Calculated properties

compound	space group	case	functional	remark	result
carborundum	P6_3mc, no. 186	substitutional P on the C site at the (4,1) stacking fault on the (0001) plane, charge state +1 in 4H, measured from its bulk cubic site on whichever side of the polar fault is lower in energy, Zhdanov numbers listed towards the Si-terminated face	r²SCAN (VASP)	not checked against measurements; uncertain by about 0.005 eV from the potential step across the fault	E_site (cubic stacking, 0.3 Å from the fault midplane toward the anion face) 0.098 eV; site energy ΔE in a cubic stacking environment, 2.2 Å from the centre of the planar defect towards the cation-terminated face 0.157 eV; E_site (cubic stacking, 2.8 Å from the fault midplane toward the anion face) 0.005 eV; site energy ΔE in a hexagonal (h) stacking environment, 4.7 Å from the centre of the planar defect towards the cation-terminated face 0.137 eV; site energy at 10.4 Å from the fault center toward the anion face (hexagonal stacking) 0.010 eV
gallium monophosphide	F-43m, no. 216	substitutional Ti on the Ga site at the (111) intrinsic stacking fault, q = +1, with respect to the same defect in the bulk on the polar fault's low-energy side	HSE06 on r²SCAN geometries (VASP)	not checked against measurements; uncertain by about 0.005 eV from the potential step across the fault	site energy ΔE in a hexagonal (h) stacking environment, 0.4 Å from the centre of the planar defect towards the cation-terminated face -0.071 eV; site energy at 2.8 Å from the fault center toward the anion face (hexagonal stacking) -0.051 eV
germanium	Fd-3m, no. 227	B_Ge at the (111) CTB, q = -1, with respect to the same defect in the bulk	PBEsol on rescaled r²SCAN geometries (VASP)	not checked against measurements	E_site at d = 1.2 Å from the fault center (hexagonal layer) 0.066 eV; site energy at 2.1 Å from the fault center (cubic stacking) 0.015 eV; site energy at 4.5 Å from the fault center (cubic stacking) 0.003 eV
GaAs	F-43m	Si on Ga's site at the coherent twin boundary on (111), a rotation twin, charge +1, relative to its site in the bulk on the polar fault's lower-energy side	PBEsol on rescaled r²SCAN geometries (VASP)	not checked against measurements; uncertain by about 0.005 eV from the potential step across the fault	site energy at 1.2 Å from the fault center toward the anion face (hexagonal stacking) 0.001 eV; site energy ΔE in a cubic stacking environment, 2.0 Å from the centre of the planar defect towards the cation-terminated face -0.019 eV
elemental ruthenium	P6_3/mmc, no. 194	Si impurity on the (0001) surface, B ledge (close-packed, triangular-microfacet riser) in an alternating A/B step train on the (01-19) vicinal plane, not reconstructed, 10.5 Å mean terrace width, one Si for each 8.1 Å of ledge, vs. Si occupying an outermost-layer Ru lattice site in the middle of the terrace	DFT (PBEsol)	not checked against measurements	relative energy of the solute on a step-edge Ru lattice site -0.35 eV; site energy for substitution of a top-layer Ru atom at the foot of the step 0.70 eV; site energy E_site as an adatom attached to the step edge (bulk reference for the extra host Ru atom) 0.05 eV; E_site (solute adatom on the terrace, μ_Ru = E_bulk per atom) 0.88 eV
scandium trialuminide	Pm-3m, no. 221	Ga_Al at the (111) APB, shift vector (1/2)[1-10], taking its bulk site as zero	r²SCAN (VASP)	not checked against measurements	site energy at 1.1 Å from the fault center with 8 Al and 4 Sc neighbors 0.005 eV; site energy at 1.1 Å from the fault center with 9 Al and 3 Sc neighbors 0.077 eV; site energy at 3.5 Å from the fault center with 4 Sc and 8 Al neighbors -0.029 eV; site energy at 10.6 Å from the fault center with 4 Sc and 8 Al neighbors 0.001 eV
Si	P63/mmc	Bi on Si's site at the I3 (T2) stacking fault on (0001), charge +1, relative to its site in the bulk	PBEsol on rescaled r²SCAN geometries (VASP)	not checked against measurements	E_site at d = 1.2 Å from the fault center (hexagonal layer) -0.015 eV; site energy at 2.0 Å from the fault center (cubic stacking) 0.053 eV
InSb	F-43m	Si on In's site at the intrinsic stacking fault on (111), charge +1, relative to its site in the bulk on the polar fault's lower-energy side	PBEsol on rescaled r²SCAN geometries (VASP)	not checked against measurements; the reference site may not be converged; uncertain by about 0.005 eV from the potential step across the fault	site energy ΔE in a hexagonal (h) stacking environment, 0.5 Å from the centre of the planar defect towards the cation-terminated face 0.005 eV; site energy at 3.3 Å from the fault center toward the anion face (hexagonal stacking) 0.026 eV; site energy ΔE in a cubic stacking environment, 4.3 Å from the centre of the planar defect towards the cation-terminated face 0.000 eV
aluminium	Fm-3m, no. 225	substitutional Ru on the Al site at the (111) intrinsic stacking fault, referenced to the corresponding site in the bulk crystal	r²SCAN (VASP)	not checked against measurements; the reference site may not be converged	E_site at d = 1.2 Å from the fault center (hexagonal layer) 0.079 eV; site energy at 3.5 Å from the fault center (cubic stacking) 0.126 eV; site energy at 5.8 Å from the fault center (cubic stacking) -0.077 eV; site energy at 10.4 Å from the fault center (cubic stacking) -0.045 eV
gold	Fm-3m, no. 225	vacancy on the Au sublattice at the (111) intrinsic SF, referenced to the corresponding site in the bulk crystal	PBEsol on rescaled r²SCAN geometries (VASP)	not checked against measurements	E_site at d = 1.2 Å from the fault center (hexagonal layer) 0.077 eV; site energy at 3.6 Å from the fault center (cubic stacking) 0.041 eV; site energy at 6.0 Å from the fault center (cubic stacking) 0.018 eV
indium monophosphide	F-43m, no. 216	substitutional Y on the In site at the (111) intrinsic stacking fault, q = 0, with respect to the same defect in the bulk	r²SCAN (VASP)	not checked against measurements	site energy ΔE in a hexagonal (h) stacking environment, 0.4 Å from the centre of the planar defect towards the cation-terminated face -0.096 eV; site energy at 3.0 Å from the fault center toward the anion face (hexagonal stacking) -0.051 eV; site energy ΔE in a cubic stacking environment, 3.9 Å from the centre of the planar defect towards the cation-terminated face -0.053 eV; site energy ΔE in a cubic stacking environment, 10.7 Å from the centre of the planar defect towards the cation-terminated face 0.000 eV
copper	Fm-3m, no. 225	W impurity on the (111) surface, unreconstructed vicinal (557) surface, A-type steps, terrace width 12.4 Å, one W per 7.6 Å of step length, relative to W substituting for a surface Cu atom at the terrace center	r²SCAN+rVV10 on rescaled PBEsol geometries	not checked against measurements	relative energy of the solute on a step-edge Cu lattice site 0.63 eV; site energy for substitution of a top-layer Cu atom at the foot of the step -0.28 eV; site energy E_site as an adatom attached to the step edge (bulk reference for the extra host Cu atom) 1.31 eV; E_site (solute adatom on the terrace, μ_Cu = E_bulk per atom) 2.44 eV
metallic silver	Fm-3m, no. 225	substitutional Zr on the Ag site at the (111) intrinsic stacking fault, referenced to the corresponding site in the bulk crystal	r²SCAN (VASP)	not checked against measurements	E_site at d = 1.2 Å from the fault center (hexagonal layer) 0.032 eV; site energy at 3.6 Å from the fault center (cubic stacking) 0.006 eV; site energy at 5.9 Å from the fault center (cubic stacking) 0.008 eV; site energy at 10.7 Å from the fault center (cubic stacking) 0.002 eV
indium monoarsenide	F-43m, no. 216	substitutional Zr on the In site at the (111) intrinsic stacking fault, q = +1, with respect to the same defect in the bulk on the polar fault's low-energy side	r²SCAN (VASP)	not checked against measurements; uncertain by about 0.005 eV from the potential step across the fault	site energy ΔE in a hexagonal (h) stacking environment, 0.4 Å from the centre of the planar defect towards the cation-terminated face -0.091 eV; site energy at 3.1 Å from the fault center toward the anion face (hexagonal stacking) -0.052 eV; site energy ΔE in a cubic stacking environment, 4.0 Å from the centre of the planar defect towards the cation-terminated face -0.036 eV; site energy ΔE in a cubic stacking environment, 11.1 Å from the centre of the planar defect towards the cation-terminated face 0.000 eV
carbon	Fd-3m, no. 227	substitutional Sc on the C site at the (111) intrinsic stacking fault, q = -1, with respect to the same defect in the bulk	HSE06 on r²SCAN geometries (VASP)	not checked against measurements	E_site at d = 0.3 Å from the fault center (hexagonal layer) -1.010 eV; E_site at d = 1.8 Å from the fault center (hexagonal layer) 0.002 eV